crystal  space group  functional  magnetic moment per atom [μB/atom]
Cu4MnSi2S7  C2, no. 5  DFT-r2SCAN  0.0
strontium cobalt antimonide (SrCoSb2)  P21/m, no. 11  r2SCAN+rVV10  0.0
Cs2CeFe2O6  R-3m  r2SCAN+U  0.0
Sr12MgGa6  Im-3  DFT-r2SCAN  0.0